{"formula": "BeZn3Al4Sb4Te4", "sg": "Pm, no. 6", "case": "wavelength: 248", "xc": "HSE06 with independent particles", "HSE06 absorption coefficient at 248 nm [per μm]": 153.65, "HSE06 high-frequency dielectric constant in the independent-particle approximation": 8.15}